Computed values

LAK on r²SCAN geometries gives Mo-doped α-Ga<sub>2</sub>O<sub>3</sub> (R-3c) with 6.25% of the Ga sites substituted (2.6×10²¹ cm⁻³) (periodic array of neutral dopants, at the undoped r2SCAN lattice, no spin-orbit coupling) (remark: not checked against measurements) a magnetic moment per dopant atom of 3 μB, a local magnetization on Mo of 2.51 μB and a magnetic moment on the atoms neighboring Mo of 0.14 μB.